| Compound | Symmetry | Theory | Result |
|---|---|---|---|
| BeHg₃Te₄ | I-42m | r2SCAN | density 7.337 g/cm³; mean distance to the nearest neighbour 2.610 Å; lattice constant a 6.345 Å; lattice constant c 12.61 Å; mean distance from Hg to its 4 nearest neighbours 2.844 Å |
| Ga8Al3 | C2/m | TM | calculated band gap 0.00 eV |